crystal  space group  theory  volume [Å³/atom]
rhombohedral Ti$_2$Nb$_2$C$_3$  #166  MACE-MPA-0 (machine-learned potential)  11.9